Computed values

| compound | case | functional | remark | result |
|---|---|---|---|---|
| aqueous cleavage of the Si-H bond of SiF3-H by F⁻ with NH4⁺ | 3 further explicit waters, etchant at 1 mol/L, its parts already together, an alternative to the lowest path found, associative path | ωB97M-V/SMD//B3LYP-D4 | this method missed its lab check; rough, as a constrained structure stands in for a saddle | Gibbs energy barrier at 25 °C (largest rise from the reactants or any minimum reached first) 70.3 kJ/mol |
| Si(NH2)2(OH)-NHSiH3 + HF reaction in water (Si–N bond breaking, silicon nitride cluster model) | 6 further explicit waters, etchant at 1 mol/L, an alternative to the lowest path found, associative path | ωB97M-V/C-PCM//B3LYP-D4 | this method missed its lab check; rough, as a constrained structure stands in for a saddle; ωB97M-V's Si-N barriers are far below those from measured etch rates | Gibbs energy barrier at 25 °C (largest rise from the reactants or any minimum reached first) 45.0 kJ/mol |
| SiF3-NHSiF3 + H3PO4 reaction in water (Si–N bond breaking, silicon nitride cluster model) | 3 further explicit waters, etchant at 1 mol/L, associative path | PBE0-D3(BJ)/SMD//B3LYP-D4 | this method missed its lab check; ωB97M-V's Si-N barriers are far below those from measured etch rates | Gibbs energy barrier at 25 °C (largest rise from the reactants or any minimum reached first) 45.2 kJ/mol; log10 of the Eyring rate per bond in s⁻¹ (25 °C, 1 mol/L of etchant) 4.9 |
| aqueous cleavage of the Si-Si bond of SiF3-SiH2CH3 (a cluster model of carbon-doped silicon) by F⁻ | 3 further explicit waters, etchant at 1 mol/L, associative path | PBE0-D3(BJ)/SMD//B3LYP-D4 | this method missed its lab check | Gibbs energy barrier at 25 °C (largest rise from the reactants or any minimum reached first) 98.0 kJ/mol; log10 of the Eyring rate per bond in s⁻¹ (25 °C, 1 mol/L of etchant) -4.4 |
| the aqueous cleavage of the Ta-O bond of TaO(OH)2-OTaO(OH)2 (a cluster model of Ta2O5) by H2SO4 | 3 further explicit waters, etchant at 1 mol/L, its parts already together, an alternative to the lowest path found, a path on which the metal first binds the new group | ωB97M-V/C-PCM//B3LYP-D4 | this method missed its lab check; the metal has fewer neighbors than in many solids, so may react far more easily than its film; the metal may hold too few waters; ωB97M-V's barriers on metals are below measured ones; forms with a further bridge, which can be much lower, were left out | Gibbs energy barrier at 25 °C (largest rise from the reactants or any minimum reached first) 78.2 kJ/mol |
| aqueous cleavage of the Hf-O bond of Hf(OH)3-OAl(OH)2(H2O) (a cluster model of doped or mixed HfO2) by H3PO4 | 3 further explicit waters, etchant at 1 mol/L, a path on which the metal first binds the new group | ωB97M-V/C-PCM//B3LYP-D4 | this method missed its lab check; the metal has fewer neighbors than in many solids, so may react far more easily than its film; the metal may hold too few waters; ωB97M-V's barriers on metals are below measured ones; forms with a further bridge, which can be much lower, were left out | Gibbs energy barrier at 25 °C (largest rise from the reactants or any minimum reached first) 46.5 kJ/mol; log10 of the Eyring rate per bond in s⁻¹ (25 °C, 1 mol/L of etchant) 4.7 |
| the aqueous cleavage of the Si-Si bond of SiH2-Si on an edge of a ten-atom cage cut from silicon and capped with H, as on a (100) face (a cluster model of silicon) by NH2O⁻ | 3 further explicit waters, etchant at 1 mol/L, associative path | PBE0-D3(BJ)/SMD//B3LYP-D4 | this method missed its lab check | Gibbs energy barrier at 25 °C (largest rise from the reactants or any minimum reached first) 59.2 kJ/mol; log10 of the Eyring rate per bond in s⁻¹ (25 °C, 1 mol/L of etchant) 2.4 |
| water attack on the SiN_x model cluster Si(NH2)3-NH2 in the aqueous phase with rupture of the Si–N bond | no further explicit waters, etchant at 1 mol/L, associative path | r²SCAN-D4/SMD//B3LYP-D4 | this method missed its lab check; ωB97M-V's Si-N barriers are far below those from measured etch rates | Gibbs energy barrier at 25 °C (largest rise from the reactants or any minimum reached first) 93.2 kJ/mol; log10 of the Eyring rate per bond in s⁻¹ (25 °C, in pure water) -3.5 |
| cleavage of the Si–C bond in Si(OH)3-CH3, a molecular model of low-k organosilicate glass, by the HF2⁻ ion in water | 6 further explicit waters, etchant at 1 mol/L, an alternative to the lowest path found, associative path | LC-ωPBE-D3(BJ)/SMD//B3LYP-D4 | this method missed its lab check | Gibbs energy barrier at 25 °C (largest rise from the reactants or any minimum reached first) 161.7 kJ/mol |